Formula	Case	Functional	Remark	Electron band mass [m_0]
cubic K2Sn2O3	+1.6% (111) biaxial strain	DFT-PBEsol	doubtful	0.71